First-principles data

We ran DFT (PBEsol) on cubic Cs2LiIrC6N6 (#225) (+3.6% biaxial strain in the (001) plane, other dimensions held) and found that its min. optical phonon freq. at Γ (imag. as negative) is -38.76 cm⁻¹, its average electronic part of the relative permittivity is 2.596, its directionally averaged long-wavelength refractive index is 1.611 and its birefringence Δn (n_e − n_o) is -0.001.
We ran SCAN on tetragonal Hf2ZrNbO8 (#115) (remark: doubtful) and found that its average DOS within approximately ±0.4 eV of the Fermi level is 0.255 states/eV per atom.
In the lab, SiO2 (phase not stated) shows a band gap of 9.0 eV (indirect). We ran HSE06@PBE on tetragonal SiO2 (silicon dioxide) (#119) and found that its calculated electronic band gap is 7.46 eV.
We ran MEAM (force field) on rhombohedral Fe4Ni (#166) (remark: without LO-TO splitting) and found that its maximum zone-center phonon frequency (no LO-TO splitting) is 255 cm⁻¹.